* CaCo3Si2(101) surface in Imma: DFT-r2SCAN work function Φ 4.04 eV
* Sr2AuP in P21/m, Rb atom occupying a Sr lattice site (Rb_Sr): r2SCAN+rVV10, against HSE06's band edges depth ΔE of the deepest defect level from the closer of Ec and Ev 0.41 eV, EC − ED 0.81 eV, dopant acceptor ionization energy EA − EV 0.41 eV
* Ca2ZrTiO6 in P21/m: DFT-r2SCAN enthalpy of formation -3.50 eV/atom
* RuGe4 in I4/mcm, neutral Ru-site vacancy (V_Ru), Ru-rich: DFT-r2SCAN defect formation enthalpy ΔHf 2.44 eV
* SrLaFeO4 in P4/nmm: r2SCAN+U bulk modulus B0 144 GPa
* Ag2CdGeS4 in I-4: r2SCAN+rVV10 mean atomic volume 22.7 Å^3/atom
* V7Pt(100) surface in Im-3m: DFT-r2SCAN surface energy σ 2.95 J m-2
* Mg2SeS in R-3m: HSEsol mean atomic volume 18.6 Å^3/atom
* FeVTe2 in P-3m1: DFT-HSE06 calculated Eg (direct) 1.20 eV, theoretical density 6.47 g/cm3, ΔE vs. competing phases 29 meV/atom
* Sr2MgGa3 in Cm: DFT-r2SCAN mean specific surface energy of the Wulff polyhedron 0.675 J m-2, largest {hkl} Wulff area fraction 27 %, equilibrium crystal shape (ECS) flatness 1.07, elongation of the Wulff shape 1.23, particle sphericity from the Wulff construction 0.92, energy of formation for a particle 5 nanometres in size -0.301 eV/atom
* MgSeO4(112) surface in Cmcm: DFT-r2SCAN surface energy σ 0.58 J m-2
* SbAsS3 in Pnma: r2SCAN+rVV10 bulk modulus B0 28 GPa
* Ga3AlSb4(100) surface in P-43m: the study of adsorption in HSE06 (starting from r2SCAN's structures) CO adsorption energy (HSE06) -0.05 eV
* Zn2InPN4 in Pmn21: DFT-HSE06 total magnetic moment per atom 0.00 Bohr magnetons per atom
* BaLaAuS3 in Cmcm: DFT-HSE06 calculated Eg (direct) 2.74 eV
* Sb(N3)3(10-14) surface in R-3: r2SCAN+rVV10 surface energy σ 0.20 J m-2
* ZrTi3In2N2 in P3m1: r2SCANh theoretical density 6.81 g/cm3, ΔE vs. competing phases 20 meV/atom
* Cu2GaBSe4 in I-4: r2SCAN+rVV10 G 40 GPa, modulus of elasticity 104 GPa
* CdAlAsS in R3m: DD-r2SCANH with spin-orbit coupling calculated Eg 2.41 eV
* SrIr2In5 in Immm: DFT-r2SCAN total magnetic moment per atom 0.00 Bohr magnetons per atom
* TbCu3Te3 in Pnnm: DFT-HSE06 (remark: 4f levels left out) calculated Eg (direct) 0.91 eV
* Mn4Al3B2 in Cmmm: DFT-r2SCAN mean atomic volume 11.6 Å^3/atom
* Nb5Ga13(110) surface in Cmmm: DFT-r2SCAN surface energy σ 1.78 J m-2
* Y2Hf2N3 in R-3m: DFT-r2SCAN mean specific surface energy of the Wulff polyhedron 1.239 J m-2, largest {hkl} Wulff area fraction 46 %, equilibrium crystal shape (ECS) flatness 1, elongation of the Wulff shape 1.1, particle sphericity from the Wulff construction 0.86, energy of formation for a particle 5 nanometres in size -1.430 eV/atom
* La2Al2Ge3 in C2/m: r2SCAN+rVV10 theoretical density 5.52 g/cm3, ΔE vs. competing phases 21 meV/atom, cohesive energy (E_coh) 4.71 eV/atom, density of states at the Fermi energy 0.49 per eV per atom
* Zn2Ni(BC4N4)3(CN)4 in P3m1: r2SCAN+rVV10 theoretical density 1.78 g/cm3, ΔE vs. competing phases 607 meV/atom, cohesive energy (E_coh) 5.65 eV/atom
* Ca4Al2N in Cmmm: DFT-r2SCAN enthalpy of formation -0.58 eV/atom
* orthorhombic CsCaI3 in Pnma: r2SCAN+rVV10 mean atomic volume 43.1 Å^3/atom
* Ti6GaGe(0001) surface in P-6m2, slab: large: RPBE CO adsorption energy (RPBE) -2.353 eV
* Sr3BiBr3 in I4132: r2SCAN+rVV10 total magnetic moment per atom 0.00 Bohr magnetons per atom
* Sr3TiO5 in P4/ncc: r2SCANh calculated Eg 4.67 eV
* HfNi2Si2(112) surface in I4/mmm, no spin: DFT-r2SCAN work function Φ 4.69 eV